Calculated properties

| Compound | Case | Theory | Remark | Result |
|---|---|---|---|---|
| GaN(10-10), with one OH on each top Ga and one H on each top N, after adsorbing 6.1 HCl per nm² | 0.99 nm² cell | r2SCAN+rVV10 | a rebuilt layer, which a real surface needn't reach | mean Bader charge on the unmodified surface, lifted O bonded to 1 added H -1.26 e; post-modification mean Bader charge, lifted surface O bonded to 1 added H -1.23 e |
| initially bare NiSi(010) surface (Pnma, shortest axis b) at an adsorbed S coverage of 7.1 nm⁻² | cell area 1.13 nm² | r2SCAN+rVV10 | a rebuilt layer, which a real surface needn't reach; the starting surface has a lower form | q_Ni from Bader analysis before modification, averaged over surface Ni that will bond to 1 added S -0.41 e; mean atoms-in-molecules (AIM) Bader charge after the modification for surface Ni having 1 added S in its coordination shell -0.20 e; mean d(Ni–Si) of intact back bonds, pre-modification, surface Ni receiving 1 added S 2.295 Å; mean Ni–Si back-bond length after modification, intact back bonds of surface Ni bonded to 1 added S 2.350 Å |
| initially bare bixbyite Y2O3(111), after adsorbing 4.6 HBr per nm² | 1.94 nm² cell | r2SCAN+rVV10 | a rebuilt layer, which a real surface needn't reach | q_Y from Bader analysis before modification, averaged over surface Y that will bond to 1 added Br 2.19 e; mean atoms-in-molecules (AIM) Bader charge after the modification for surface Y having 1 added Br in its coordination shell 2.23 e; mean d(Y–O) of intact back bonds, pre-modification, surface Y receiving 1 added Br 2.268 Å; mean Y–O back-bond length after modification, intact back bonds of surface Y bonded to 1 added Br 2.311 Å |
| hexagonal La2O3(0001), initially bare, with 0.8 O per nm² each replaced by 2 Cl | cell area 1.20 nm² | r2SCAN+rVV10 | - | q_La from Bader analysis before modification, averaged over surface La that will bond to 1 added Cl 2.09 e; mean atoms-in-molecules (AIM) Bader charge after the modification for surface La having 1 added Cl in its coordination shell 2.08 e; mean d(La–O) of intact back bonds, pre-modification, surface La receiving 1 added Cl 2.552 Å; mean La–O back-bond length after modification, intact back bonds of surface La bonded to 1 added Cl 2.527 Å |
| initially unpassivated NiAl(110) with nitrogen adsorbed to an areal density of 4.3 atoms/nm² | cell area 0.92 nm² | r2SCAN+rVV10 | a rebuilt layer, which a real surface needn't reach | mean Bader charge on the unmodified surface, lifted Al bonded to 2 added N 2.00 e; post-modification mean Bader charge, lifted surface Al bonded to 2 added N 2.03 e; ⟨d(Al–Ni)⟩ before modification (unbroken back bonds, lifted surface Al bound to 2 added N) 2.379 Å; average length of the intact Al–Ni back bonds after surface modification (lifted surface Al bonded to 2 added N) 2.473 Å |
| F/Rh(111) with 8.0 F atoms nm⁻² adsorbed on the originally clean surface | cell area 0.75 nm² | r2SCAN+rVV10 | r2SCAN+rVV10's magnetism here may be an artefact | q_Rh from Bader analysis before modification, averaged over surface Rh that will bond to 1 added F -0.05 e; mean atoms-in-molecules (AIM) Bader charge after the modification for surface Rh having 1 added F in its coordination shell 0.26 e; average initial length of the Rh–Rh back bonds left unbroken by the modification, for surface Rh atoms that bond to 1 added F 2.668 Å; mean bond distance from surface Rh carrying 1 added F to its back-bonded Rh neighbours, intact bonds, after modification 2.666 Å |
| hydroxylated α-Al2O3(1-102), with 4.1 terminal OH and 4.1 bridging OH per nm², after adsorbing 4.9 HF per nm² | 1.22 nm² cell | r2SCAN+rVV10 | the starting surface has a lower form | q_Al from Bader analysis before modification, averaged over surface Al that will bond to 1 added F 2.59 e; mean atoms-in-molecules (AIM) Bader charge after the modification for surface Al having 1 added F in its coordination shell 2.61 e; mean d(Al–O) of intact back bonds, pre-modification, surface Al receiving 1 added F 1.898 Å; mean Al–O back-bond length after modification, intact back bonds of surface Al bonded to 1 added F 1.933 Å |
| a rearranged form of amorphous InGaZnO4 with OH, after adsorbing 5.2 HCl per nm² | 1.16 nm² cell | r2SCAN+rVV10 | a rebuilt layer, which a real surface needn't reach; one patch of a glass that a learned potential made | mean Bader charge on the unmodified surface, lifted Zn bonded to 1 added Cl 1.34 e; post-modification mean Bader charge, lifted surface Zn bonded to 1 added Cl 1.32 e; ⟨d(Zn–O)⟩ before modification (unbroken back bonds, lifted surface Zn bound to 1 added Cl) 1.937 Å; average length of the intact Zn–O back bonds after surface modification (lifted surface Zn bonded to 1 added Cl) 1.896 Å |
| 3.3 Cl atoms nm⁻² on initially bare Si0.5Ge0.5(100) with p(2×2) buckled dimers | cell area 1.23 nm² | r2SCAN+rVV10 | one random arrangement of the alloy | q_Si from Bader analysis before modification, averaged over surface Si that will bond to 1 added Cl 0.03 e; mean atoms-in-molecules (AIM) Bader charge after the modification for surface Si having 1 added Cl in its coordination shell 0.82 e; avg. length of intact Si–Ge/Si–Si back bonds, before modification, surface Si binding 1 added Cl 2.382 Å; avg. length of intact Si–Ge/Si–Si back bonds, after modification, surface Si with 1 added Cl 2.423 Å |
| initially bare anatase TiO2(001), after adsorbing 3.1 HCl per nm² | 1.28 nm² cell | r2SCAN+rVV10 | a rebuilt layer, which a real surface needn't reach; the starting surface has a lower form | q_Ti from Bader analysis before modification, averaged over surface Ti that will bond to 1 added Cl 2.29 e; mean atoms-in-molecules (AIM) Bader charge after the modification for surface Ti having 1 added Cl in its coordination shell 2.29 e; mean d(Ti–O) of intact back bonds, pre-modification, surface Ti receiving 1 added Cl 1.954 Å; mean Ti–O back-bond length after modification, intact back bonds of surface Ti bonded to 1 added Cl 1.920 Å |
| 4H-SiC(000-1), with one H on each top C atom, after replacing 3.1 H per nm² by Cl | 0.98 nm² cell | r2SCAN+rVV10 | on the hexagonally stacked one of this polytype's two terraces | q_C from Bader analysis before modification, averaged over surface C that will bond to 1 added Cl -2.19 e; mean atoms-in-molecules (AIM) Bader charge after the modification for surface C having 1 added Cl in its coordination shell -1.94 e; mean d(C–Si) of intact back bonds, pre-modification, surface C receiving 1 added Cl 1.873 Å; mean C–Si back-bond length after modification, intact back bonds of surface C bonded to 1 added Cl 1.885 Å |
| F/Ru(10-10) with 6.5 F atoms nm⁻² adsorbed on the originally clean surface | cell area 0.92 nm² | r2SCAN+rVV10 | its electronic state is in doubt; r2SCAN+rVV10's magnetism here may be an artefact | q_Ru from Bader analysis before modification, averaged over surface Ru that will bond to 1 added F -0.04 e; mean atoms-in-molecules (AIM) Bader charge after the modification for surface Ru having 1 added F in its coordination shell 0.26 e; average initial length of the Ru–Ru back bonds left unbroken by the modification, for surface Ru atoms that bond to 1 added F 2.627 Å; mean bond distance from surface Ru carrying 1 added F to its back-bonded Ru neighbours, intact bonds, after modification 2.627 Å |